First-principles data

Compound	Symmetry	System	Functional	Distance between the Si-C neighbours that the load stretches most (at 12.5% tensile strain) [Å]	Distance between the Si-C neighbours that the load stretches most (at 15% tensile strain) [Å]	Distance between the Si-C neighbours that the load stretches most (at 17.5% tensile strain) [Å]	Distance between the Si-C neighbours that the load stretches most (at 20% tensile strain) [Å]
SiC	P63mc	wurtzite structure, in tension along [10-10], other stresses relaxed	r2SCAN	2.072	2.132	2.210	2.302